First-principles data

r2SCAN+rVV10//rev-vdW-DF2 predicts that the surface reaction CH$_3$C(O)$_2$CHC(CH$_2$)O(ads) + O(ads) → CH$_3$C(O)$_2$CC(CH$_2$)O(ads) + OH(ads) on Rh(211) (remark: not checked against measurements; the slab's lower magnetic state isn't used) has a ΔE$_r$ (each adsorbed species calculated separately) of -0.09 eV.

RPBE//r2SCAN+rVV10 gives the etch step *MoI + *I → MoI2(g) (the Mo is an adatom, and takes I from the terrace) on Mo(110) bearing 3.6 terrace I per nm² (1.12 nm² cell) (remark: not checked against measurements; other bonds change too; the open-shell product is less sure) a reaction energy to the separated products of 4.40 eV, a ΔE$_{des}$ of the gaseous product of 4.38 eV and a ΔE$_{des}$ of the volatile product from its most stable adsorbed configuration located of 4.63 eV.

r2SCAN+rVV10//rev-vdW-DF2 predicts that dissociation of adsorbed W(OH)Cl$_4$ into WOCl$_4$* and H* on Si-terminated t-WSi$_2$(112) (tetragonal) (remark: this method puts whole depositions too far uphill; the surface itself rearranges) has a ΔE$_r$ (each adsorbed species calculated separately) of -0.35 eV.

r2SCAN+rVV10 predicts that the reaction Hf(NMe2)4 → C8H23HfN4* + H* (by C-H scission; Hf(NMe2)4 = tetrakis(dimethylamido)hafnium) at a full inhibitor layer of bis(dimethylamino)dimethylsilane (bound by SiMe2(NMe2)2 → SiC4H12N* + C2H6N*; 1.3 per nm²) on bare W(110) (1.48 nm² cell) (remark: not checked against measurements; the inhibitors move aside, over an unknown barrier) has a ΔE$_r$ for forming the adsorbed products from the non-interacting reactants of 0.21 eV.

r2SCAN on r2SCAN+rVV10 geometries predicts that the reaction Si-N + HCl → Si-Cl + H-N of one molecule with one Si-N bond in a-SiOCN containing 11 at.% H (Si$_{40}$O$_{40}$N$_{18}$C$_{10}$H$_{14}$ cell) (at one 1.81 Å bond picked as typical, with the attacked Si bonded to 2 O and 2 N, and the leaving N to 3 Si at angles of 106° and 127° to the bond) (remark: the same calculation in r2SCAN+rVV10 missed its lab check on reaction energies; the glass is a bond-switching model) has a net reaction energy E$_{rxn}$ (reference: molecule in vacuum and empty glass matrix, negative values favorable) of 1.13 eV.

optB88-vdW//rev-vdW-DF2 gives the reaction SiHCl2* → SiCl2* + H* on Si-terminated Mo5Si3(110) (remark: not checked against measurements) a ΔE$_r$ (each adsorbed species calculated separately) of -0.11 eV.

r2SCAN+rVV10//rev-vdW-DF2 gives dissociation of adsorbed SiH$_2$I$_2$ into adsorbed SiHI$_2$ and an adsorbed H atom on Si-terminated MnP-type RhSi(011) (axes b < a < c) (remark: not checked against measurements) a ΔE$_r$ (each adsorbed species calculated separately) of -1.56 eV.

r2SCAN+rVV10 predicts that the reaction Hf(NMe2)4 → Hf(NMe2)3* + NMe2* (Hf(NMe2)4 = tetrakis(dimethylamido)hafnium) at a full inhibitor layer of C6H6 (bound by C6H6 → C6H6*; 2.5 per nm²) on clean Ru(0001) surface (1.57 nm² cell) (remark: not checked against measurements; the inhibitors move aside, over an unknown barrier) has a ΔE$_r$ for forming the adsorbed products from the non-interacting reactants of 0.51 eV.

r2SCAN+rVV10//rev-vdW-DF2 gives MoH* + * → Mo* + H* on Si-terminated Mo$_3$Si(110), with * a surface site (remark: this method puts whole depositions too far uphill) a ΔE$_r$ (each adsorbed species calculated separately) of 0.33 eV.

r2SCAN+rVV10//rev-vdW-DF2 gives the reaction Mo(NH2)(Cp)* → MoCp(NH)* + H* on Mo/N-terminated β-Mo2N(001) (remark: this method puts whole depositions too far uphill) a ΔE$_r$ (each adsorbed species calculated separately) of -0.35 eV.

optB88-vdW//r2SCAN+rVV10 predicts that the reaction Hf(OtBu)4 → Hf(OtBu)3* + OtBu* (Hf(OtBu)4 = tetrakis(tert-butoxo)hafnium) on amorphous HfO$_2$ with 6.7 OH/nm² (2.39 nm² cell) (remark: not checked against measurements; one patch of a glass that a learned potential made) has an E(adsorbed products) − E(separated reactants), with the surface annealed of -1.93 eV.

HSE06-D3(BJ)//r2SCAN+rVV10 gives the reaction O-H* + SiMe2(NMe2)2 → O-SiMe2(NMe2)* + HNMe2 (SiMe2(NMe2)2 = bis(dimethylamino)dimethylsilane) on β-Si3N4(0001) with 6.0 OH and 6.0 NH per nm² (1.50 nm² cell) (remark: not checked against measurements; the slab has a lower form) a ΔE$_r$ for forming the adsorbed products from the non-interacting reactants of -2.07 eV, a reaction energy from the separated reactants to the separated products of -1.20 eV and an energy required to desorb the gaseous product of 0.87 eV.

rev-vdW-DF2//r2SCAN+rVV10 gives the reaction Ga (adatom) + Si (top layer) → Ga (top layer) + Si (adatom) (an adatom's exchange into the top layer) on clean Si(001)-2×1, strained by −3.0% in its plane (2.22 nm² cell) (remark: not checked against measurements; a bare dimer is flat rather than buckled in some state) a net energy change on reaction, ΔE of 0.70 eV.

r2SCAN on r2SCAN+rVV10 geometries gives the reaction Si-CH3 + H2O → Si-OH + CH4 of one molecule with one Si-CH3 bond in Si$_{40}$C$_{44}$H$_{60}$ model of a-SiC:H at 42 at% H (at one 1.89 Å bond picked for a low product, with the attacked Si bonded to 3 C and 1 Si, and the leaving C to 3 H and 1 Si at angles of 107°, 107° and 119° to the bond) (remark: the same calculation in r2SCAN+rVV10 missed its lab check on reaction energies; the glass is a bond-switching model) a ΔE$_{rxn}$ (vs. free molecule + empty glass, by-product removed to the gas phase, negative = favourable) of -1.44 eV.

rev-vdW-DF2 gives CCHCC* → CHC* + C2* over the Si-terminated (011) facet of PtSi (b < a < c) (remark: not checked against measurements) a ΔE$_r$ (each adsorbed species calculated separately) of 1.48 eV.

r2SCAN+rVV10 predicts that the reaction [C2H3O2]* + Ru(C6H6)(chd) → [C2H3O2]Ru(C6H6)* + chd (Ru(C6H6)(chd) = (benzene)(1,3-cyclohexadiene)ruthenium) at a full inhibitor layer of acetic acid (bound by AcOH + OH* → C2H3O2* + H2O; 3.4 per nm²) on amorphous SiO$_2$ with 4.1 OH/nm² (1.45 nm² cell) (remark: not checked against measurements; one patch of a glass that a learned potential made; the slab has a lower form) has a reaction energy from the separated reactants to the separated products of 2.66 eV.